Calculated properties

| compound | case | theory | remark | Bader charge of the molecule [e] | share of the free molecule's spin that stays on it | bond length in the molecule [Å] | largest displacement of an atom of the glass [Å] | strain energy of the glass [eV] |
|---|---|---|---|---|---|---|---|---|
| amorphous La2Si2O7 | one triplet O2 molecule, at one cell's bottleneck, in a ring of 4 La and 4 O atoms, centred 1.38 Å from the nearest atom of the undisturbed glass, closest contact O to O 2.40 Å, at the transition state | r2SCAN+rVV10 | a learned potential made the glass; bonds of the glass change; the search can miss sites where the gas takes an electron or reacts | -0.23 | 0.88 | 1.250 | 1.23 | 1.18 |
| amorphous-phase ZrSiO₄ | one triplet O2 molecule, at one cell's bottleneck, in a ring of 5 Zr, 4 Si and 9 O atoms, centred 2.01 Å from the nearest atom of the undisturbed glass, closest contact O to O 2.44 Å, at the transition state | r2SCAN+rVV10 | a learned potential made the glass; bonds of the glass change; the search can miss sites where the gas takes an electron or reacts | -0.04 | 0.98 | 1.225 | 1.26 | 0.69 |
| amorphous HfAl2O5 | one triplet O2 molecule, at one cell's bottleneck, in a ring of 3 Al, 1 Hf and 4 O atoms, centred 1.84 Å from the nearest atom of the undisturbed glass, closest contact O to O 2.11 Å, at the transition state | r2SCAN+rVV10 | a learned potential made the glass; bonds of the glass change; the search can miss sites where the gas takes an electron or reacts; for the intact gas, which may also react with the glass; the gas is partly an ion, which semilocal DFT favours; some of the gas's spin passes to the glass; another electronic state may be lower; a lower path may be missing | -0.66 | 0.63 | 1.340 | 0.80 | 1.61 |
| amorphous-phase Na₂Si₂O₅ | one triplet O2 molecule, at one cell's lowest site, centred 2.87 Å from the nearest atom of the undisturbed glass, closest contact O to Na 2.55 Å, at rest | r2SCAN+rVV10 | a learned potential made the glass; bonds of the glass change; the search can miss sites where the gas takes an electron or reacts | -0.07 | 0.97 | 1.228 | 1.47 | 0.03 |